{"compound": "clean InP (110) facet", "system": "reaction Zn(CH3)2(g) → ZnCH3* + CH3* (dissociative adsorption; ZnCH3 goes to the P atom and CH3 to the In atom) at two top atoms that surface each other across a trough (bare In and bare P), surface cell area 1.47 nm²", "method": "r²SCAN+rVV10", "Zn-P distance at the transition state (a bond that the reaction forms) [Å]": 2.45, "C-In distance at the transition state (a bond that the reaction forms) [Å]": 2.41, "Zn-C distance at the transition state (a bond that the reaction breaks) [Å]": 2.11, "lower bound on the transition state's imaginary frequency [cm-1]": 203}